DFT results

Q: What does PBEsol ΔSCF on r2SCAN+rVV10 geometries give for an O atom (bonded to H and C; donating an H bond to O) of intact adsorbed acetylacetone (enol) on fluorinated monoclinic HfO2(001), with 7.6 bridging F per nm² (coverage 0.95 per nm²) (remark: its lab check passed, but had no case like this; one of several forms of this termination; the surface is metastable, as it has a lower form)?
A: The O 1s core ionization energy (relative to the vacuum level of the surface with no adsorbate, calibrated using one experimental peak) is 539.55 eV and the O 1s relative binding energy (substrate line set to zero) is 3.03 eV.